Q: What does optB88-vdW//rev-vdW-DF2 give for Ni(CH3CH(CH3)NC(CH3)NC(CH3)CH3)(iPr-amd) adsorbed on Al-terminated Ni2Al3(10-11) (iPr-amd: N,N'-diisopropylacetamidinate) (remark: the same calculation in rev-vdW-DF2 missed its lab check; some starts fell apart, so it may be short-lived)?
A: The formation energy (against Ni(s), CH4(g), NH3(g) and H2(g)) is 9.60 eV.

Q: What does rev-vdW-DF2 give for adsorbed cyclo-CCH(O)CH2CH2CCHCHCH2 on the (100) surface of rhodium (remark: this method missed its lab check)?
A: The formation energy (against H2O(g), CH4(g) and H2(g)) is 6.44 eV.

Q: What does HSE06 give for interstitial O near the interface of Al2O3 on cation-terminated In0.5Ga0.5As(001) (5.8 Å into the amorphous Al2O3 from interface 1, the upper cation-terminated (001) face of In0.5Ga0.5As against Al2O3, bonded to 2 Al + 1 O at charge 0, bonded to 3 Al at charge -2, Fermi level at the VBM of In0.5Ga0.5As, against O2 molecules) (remark: one site in one model; includes a wider rearrangement of the stack; not converged with the cell's size; not checked against measurements)?
A: The formation energy (charge -2) is -0.53 eV.

Task: estimate the RPBE//rev-vdW-DF2 result for Al(CH3CH(CH2)CH3) adsorbed on Al/Cu-terminated η2-CuAl(001) (axes b < c < a) (remark: the same calculation in rev-vdW-DF2 missed its lab check).
Answer: formation energy (against Al(s), CH4(g) and H2(g)) 3.08 eV

Task: estimate the r2SCAN+rVV10//rev-vdW-DF2 result for F-precovered Ir(211) (12.8 F per nm²) with adsorbed NH2 (simulation cell of 1.09 nm² in the surface plane) (remark: the same calculation in rev-vdW-DF2 missed its lab check on clean surfaces; the layer rearranges into a higher form than its reference, and a lower one may exist).
Answer: formation energy (against NH3(g) and H2(g)) -1.07 eV and change in adsorption energy from the clean surface (positive if weaker) 0.36 eV

Task: estimate the HISS result for interstitial hydrogen near the interface of an Al2O3 layer on In-terminated InP(001) (9.1 Å into the InP from interface 1, the upper cation-terminated (001) face of InP against Al2O3, bonded to 1 P at charge +1, bonded to 1 In at charge -1, Fermi level at the VBM of InP, against H2 molecules) (remark: one site in one model; not checked against measurements).
Answer: formation energy (charge +1) -0.03 eV and formation energy (charge 0) 1.80 eV

Task: estimate the HSE06 result for Ge on Si's site near the interface of pseudomorphic Si0.75Ge0.25 on Si(001) (3.4 Å into the Si from interface 1, at a site bonded to 4 Si, Fermi level at the VBM of Si0.75Ge0.25, against Ge and Si) (remark: one site in one model; not checked against measurements).
Answer: formation energy (charge 0) 0.04 eV

Task: estimate the r2SCAN result for Zn-on-Al substitutional defect near the amorphous Al2O3/amorphous InGaZnO4 heterointerface (4.9 Å into the amorphous Al2O3 from interface 2, at a site bonded to 5 O, Fermi level at the VBM of amorphous InGaZnO4, against hcp Zn and fcc Al) (remark: one site in one model; not checked against measurements).
Answer: formation energy (charge 0) 5.90 eV and formation energy (charge -1) 6.36 eV